{"formula": "HfTiIrAl₈", "sg": "I4/mmm, no. 139", "xc": "HSE06", "average volume per atom [A^3/atom]": 16.4}
{"formula": "Sc₆GeS₅", "sg": "C2/m, no. 12", "xc": "PET-OMat-S (machine-learned potential)", "average volume per atom [A^3/atom]": 18.4}
{"formula": "TiMoSe₄", "sg": "C2/m, no. 12", "xc": "r2SCAN+D3(BJ)", "average volume per atom [A^3/atom]": 21.1}
{"formula": "La₃Pt₄Ga₄", "sg": "Immm, no. 71", "xc": "r2SCAN", "average volume per atom [A^3/atom]": 21.4}
{"formula": "HfZrAu2", "sg": "P4mm", "xc": "r2SCAN+SOC", "average volume per atom [A^3/atom]": 19.5}
{"formula": "V₂Pd", "sg": "P4/nmm, no. 129", "xc": "PBEsol", "average volume per atom [A^3/atom]": 13.5}
{"formula": "BaSrAl₄S₈", "sg": "C222, no. 21", "xc": "vdW-DF2", "average volume per atom [A^3/atom]": 26.3}
{"formula": "TiNbMoAl", "sg": "P4mm, no. 99", "xc": "PBEsol", "average volume per atom [A^3/atom]": 16.0}
{"formula": "Hf₃ZrZn₂In₅", "sg": "Pm, no. 6", "xc": "r2SCAN+SOC", "average volume per atom [A^3/atom]": 20.4}
{"formula": "La₄Zn₈InGa₃", "sg": "Fmm2, no. 42", "xc": "SevenNet-0 (machine-learned potential)", "average volume per atom [A^3/atom]": 21.1}
{"formula": "BaLaGeSn", "sg": "Amm2", "xc": "SevenNet-0 (machine-learned potential)", "remark": "doubtful: it relaxed to a cell whose proportions differ from the given one's by over 8%", "average volume per atom [A^3/atom]": 33.9}
{"formula": "Sc4CSn2", "sg": "I4/mmm", "xc": "r2SCAN+D3(BJ)-ATM", "average volume per atom [A^3/atom]": 20.9}
{"formula": "WCo2Pt", "sg": "I-4m2", "xc": "SevenNet-l3i5 (machine-learned potential)", "average volume per atom [A^3/atom]": 13.0}
{"formula": "Mn₄AlGa₃Ge₄", "sg": "I4mm, no. 107", "xc": "SOGGA", "average volume per atom [A^3/atom]": 14.3}
{"formula": "CoPt₄", "sg": "I4/m, no. 87", "xc": "MEAM (force field)", "average volume per atom [A^3/atom]": 14.5}
{"formula": "SnPbSeTe", "sg": "I-4m2", "xc": "rSCAN", "average volume per atom [A^3/atom]": 31.2}